{"compound": "Ca2Pd3Sb2", "space_group": "C2/m", "method": "r2SCAN", "quadrupole coupling size (Sb) [MHz]": 189, "highest NQR line (Sb) [MHz]": 51.1}